Task: estimate the DFT-r2SCAN result for a monoclinic Rb2ZrTe3(100) slab in P2_1/c.
Answer: surface energy 0.2 J/m²